Calculated properties

rev-vdW-DF2 gives CH3CH2CH3(a) → CH3CH2CH2(a) + H(a) on the Ru(0001) facet a carbon-hydrogen distance in the activated complex (bond being broken) of 1.60 Å, a magnitude of the imaginary frequency at the transition state in the rigid-slab approximation of 938 1/cm, a net adsorbate charge at the transition state from Bader analysis of -0.14 e and a ZPE difference between transition state and initial state of -0.17 eV.